amorphous Ga-Zn mixed oxide with a molar Ga-to-Zn ratio of 5:1, O atom (bonded to 2 Ga; 3.95 Å from the defect) at an O vacancy (charge +2; the missing O was bonded to 3 Ga and 1 Zn; nearest metals Zn at 2.3 Å, Ga at 2.4 Å, Ga at 2.5 Å, Ga at 2.6 Å and Ga at 3.2 Å) / HSE06 on r²SCAN geometries (remark: such values missed their lab check; a learned potential made the glass; includes a lasting rearrangement of the glass; the sign means little, as η is near 1) / quadrupole coupling C_Q of ¹⁷O 5.35 MHz
α-cristobalite SiO2(101) with a single-silanol density of 4.9 nm⁻², band of the bend of OH bonded to Si (2 modes per cell) at the reacting site before the step O-HfI3* + H2S → O-HfI2(SH)* + HI (earlier: HfI4 binds at O-H and loses I as HI), A_cell = 1.6 nm² / DFT-PBEsol (remark: such values missed their lab check in r2SCAN+rVV10) / harmonic wavenumber (intensity-weighted mean) 878 cm-1
hydroxylated ZrO2(-111) of the monoclinic phase, with 4.5 bridging OH groups per nm², reaction O-H* + Zr(OMe)4 → O-Zr(OMe)3* + MeOH (first ligand exchange), lateral cell size 1.33 nm² / transition-state theory on rev-vdW-DF2//r²SCAN+rVV10 (remark: r2SCAN+rVV10 missed its lab check on barriers; the products lie above the transition state) / log10 of the rate constant of crossing the barrier in s⁻¹ (from the adsorbed state, 100 °C) 4.6 / log10 of the rate constant of crossing the barrier in s⁻¹ (from the adsorbed state, 200 °C) 6.1 / log10 of the rate constant of crossing the barrier in s⁻¹ (from the adsorbed state, 300 °C) 7.1 / log10 of the rate constant of crossing the barrier in s⁻¹ (from the adsorbed state, 400 °C) 7.8
ordered Ga0.75Al0.25P [P-43m], interstitial Cl atom (Cl_i), ordered compound, μi set to the pure elements / r²SCAN with HSE06 band edges (remark: a lower state may be missing; not checked against measurements) / formation energy with Fermi level in mid gap 2.52 eV / most stable charge with Fermi level in mid gap 1 e
Cl at an interstitial site in amorphous In-Ga-Zn oxide (In:Ga:Zn = 5:1:6 at. ratio), at a site where it relaxes in charge state -1 to a chloride ion with Cl–Zn bond lengths of 2.34, 2.43 and 2.51 Å, Fermi level at the CBM, relative to ½Cl2 / DFT-HSE06 (remark: a learned potential made the glass; not checked against measurements; one site in one model; includes a lasting rearrangement of the glass) / formation energy (charge -1) -0.76 eV
association equilibrium [In(C3H2O4)2(H2O)2]⁻ + C3H2O4²⁻ ⇌ [In(C3H2O4)3]³⁻ + 2 H2O in water, ligand, in any protonation state: malonate / PBE0-D3(BJ)/SMD//B3LYP-D4 with 12 explicit outer waters (remark: the same calculation in ωB97M-V/SMD missed its lab check; the method's mean absolute error on like measurements is 3.3 log units) / log10 of the binding constant at 25 °C -1.4
transition state 3 in the aqueous-phase Si–O scission of the SiO2 model cluster SiF3-OSiH3 by HF, 6 further explicit waters, etchant at 1 mol/L, associative path; at this point: H transfer / B3LYP-D4/C-PCM / Si-O distance (bond to the leaving group) 1.836 Å / magnitude of the imaginary frequency 497 cm-1
amorphous In-Ga mixed oxide with a molar In-to-Ga ratio of 2:1, H atom (of a hydroxyl; nearest O at 0.978 and 2.07 Å; its O has Ga at 1.95 Å (which has 4 O), In at 2.33 Å (6 O), In at 2.34 Å (6 O)) at an O vacancy holding two H (charge +2; as one H on metal and a hydroxyl; the missing O was bonded to 4 In; nearest metals In at 2.1 Å, In at 2.2 Å, In at 2.5 Å, In at 2.6 Å and Ga at 3.6 Å) / DFT-r2SCAN (remark: such values missed their lab check, which had only other elements; a learned potential made the glass) / quadrupole coupling C_Q of ²H 0.260 MHz / field-gradient asymmetry η 0.06